Calculations on hole transport in SiSeS [Ima2, no. 46] with r2SCAN + spin-orbit coupling yield a maximum power factor divided by relaxation time at 300 K of 12 ×10¹⁰ W/(m K² s), a maximum power factor divided by relaxation time at 600 K of 23 ×10¹⁰ W/(m K² s) and a maximum power factor divided by relaxation time at 900 K of 29 ×10¹⁰ W/(m K² s).

With HSE06 + spin-orbit coupling, we obtain for hole transport in Ba6SrZr(BO3)6 [R-3, no. 148] (remark: The holes are so heavy that they may hop rather than move in bands, which the calculation assumes) a maximum power factor divided by relaxation time at 300 K of 7.6 ×10¹⁰ W/(m K² s), a maximum power factor divided by relaxation time at 600 K of 7.9 ×10¹⁰ W/(m K² s) and a maximum power factor divided by relaxation time at 900 K of 7.8 ×10¹⁰ W/(m K² s).

Calculations on CB electrons in Zn4TeSe2S [I-42m, no. 121] with r2SCAN + spin-orbit coupling yield a maximum power factor divided by relaxation time at 300 K of 1.5 ×10¹⁰ W/(m K² s), a maximum power factor divided by relaxation time at 600 K of 4.0 ×10¹⁰ W/(m K² s) and a maximum power factor divided by relaxation time at 900 K of 7.2 ×10¹⁰ W/(m K² s).

With HSE06 + spin-orbit coupling, we obtain for hole transport in SrGa2O(BO3)2 [R32, no. 155] (remark: The holes are so heavy that they may hop rather than move in bands, which the calculation assumes) a maximum power factor divided by relaxation time at 300 K of 5.4 ×10¹⁰ W/(m K² s), a maximum power factor divided by relaxation time at 600 K of 3.8 ×10¹⁰ W/(m K² s) and a maximum power factor divided by relaxation time at 900 K of 2.8 ×10¹⁰ W/(m K² s).